First-principles data

According to WC, BaSr5TiO8 (Immm) (far pair) (remark: doubtful: it includes the strain energy of another functional's geometry) has an energy of the pair relative to the two isolated defects of -0.056 eV.
According to HSE06, W7FeB4 (Imma, orthorhombic) (middle pair) (remark: doubtful: it includes the strain energy of another functional's geometry) has an energy of the pair relative to the two isolated defects of 0.150 eV.
At the HSE06 level, Ba5CaSi12 (R3m) (middle pair) (remark: doubtful: it includes the strain energy of another functional's geometry) shows an energy of the pair relative to the two isolated defects of -0.018 eV.
At the GFN1-xTB (tight binding) level, AlGe13C2 (P1, triclinic) (far pair) (remark: doubtful: it includes the strain energy of another functional's geometry) shows an energy of the pair relative to the two isolated defects of 0.119 eV.
According to OFR2, Ta4B7P (Cmmm, orthorhombic) (close pair) (remark: doubtful: it includes the strain energy of another functional's geometry) has an energy of the pair relative to the two isolated defects of -0.351 eV.
According to HSE06, Pt11PdTe6 (P1, triclinic) (far pair) (remark: doubtful: it includes the strain energy of another functional's geometry) has an energy of the pair relative to the two isolated defects of -0.005 eV.
At the r2SCAN+rVV10 level, Bi6O3GeS5 (Cm, monoclinic) (close pair) (remark: doubtful: a label or description may not fit the structure that was computed) shows an energy of the pair relative to the two isolated defects of -1.227 eV.
According to PBEsol, Al4Au7PtHf4 (Imm2, orthorhombic) (middle pair) (remark: doubtful) has an energy of the pair relative to the two isolated defects of 0.174 eV.